Simulation summary

- monoclinic (P21/c) HfO2 with Mg on 3.12% of the cation sites and Nb on 6.25% of the cation sites, stress-free, one quasi-random Hf29Nb2MgO64 cell: LDA (remark: not checked against measurements) ⟨ε∞⟩ 5.08
- HfO2 (polar orthorhombic, No. 29) doped with Y and W on 6.25% and 3.12% of the cation sites respectively, stress-free, one quasi-random Hf29Y2WO64 cell: PBEsol (remark: not checked against measurements) ⟨ε∞⟩ 5.19
- polar orthorhombic (Pca21) Hf0.5Zr0.5O2 with La on 9.38% of the cation sites and V on 9.38% of the cation sites, stress-free, one quasi-random Hf13Zr13La3V3O64 cell: r2SCAN+rVV10 (remark: not checked against measurements; the polar phase is strongly distorted) ⟨ε∞⟩ 5.04
- Mg-doped m-Hf0.25Zr0.75O2 (P21/c), 3.12 cat% Mg, with 1.56% compensating O vacancies, stress-free, one quasi-random Zr24Hf7MgO63 cell: HSE06 (remark: not checked against measurements) ⟨ε∞⟩ 4.39
- monoclinic (P21/c) HfO2 with Sc on 6.25% of the cation sites and P on 6.25% of the cation sites, stress-free, one quasi-random Hf28Sc2P2O64 cell: LDA (remark: not checked against measurements) ⟨ε∞⟩ 4.81
- polar orthorhombic HfO2 (space group Pca2_1) with compensating V_O on 3.12% of O sites and Y on 12.5% of cation sites, the dopants filling adjacent cation planes normal to the b axis in turn, stress-free, Hf28Y4O62 cell: r2SCAN+rVV10 (remark: not checked against measurements) ⟨ε∞⟩ 4.60
- tetragonal P42/nmc Hf0.5Zr0.5O2 with C occupying 1.56% of anion sites and compensating V_O on 1.56% of O sites, stress-free, one quasi-random Hf16Zr16CO62 cell: r2SCAN (remark: not checked against measurements; the tetragonal cell is distorted, and is tetragonal only on average; the cell is held, and may deform if free) ⟨ε∞⟩ 5.02
- magnesium-doped tetragonal Hf0.5Zr0.5O2 (space group P42/nmc) with Mg on 6.25% of its cation sites and compensating vacancies on 3.12% of its O sites, clamped to the polar phase's (111) plane at -2% biaxial strain, in its own lowest orientation, one quasi-random Hf15Zr15Mg2O62 cell: r2SCAN+rVV10 (remark: not checked against measurements; the tetragonal cell is distorted, and is tetragonal only on average) ⟨ε∞⟩ 4.75
- Na-doped m-ZrO2 (P21/c), 6.25 cat% Na, with 4.69% compensating O vacancies, stress-free, one quasi-random Zr30Na2O61 cell: HSE06 (remark: not checked against measurements) ⟨ε∞⟩ 4.32